Calculated properties

* Ca3SeO6 (P21/c): r2SCAN main component V_zz of the EFG tensor at Se 0.44 ×10²¹ V/m², electric field gradient asymmetry η at the selenium nucleus 0.92
* Sr3AcSb2N (Immm): r2SCAN+rVV10 mean Bader atomic volume of strontium 21.2 Å³, mean Bader atomic volume of actinium 25.8 Å³, mean Bader atomic volume of antimony 57.4 Å³, mean Bader atomic volume of nitrogen 19.2 Å³
* intermetallic Ca3ScGa4 (P4/mmm): r2SCAN G 29.5 GPa, Young's modulus 73.8 GPa, Poisson's coefficient ν 0.25, volumetric mass density 4.06 g/cm³, hydrostatic bulk modulus 49.4 GPa, elastic anisotropy index Aᵁ 2.7
* Pu2H2TeSe (P-3m1): HSE06 computed bandgap 0.93 eV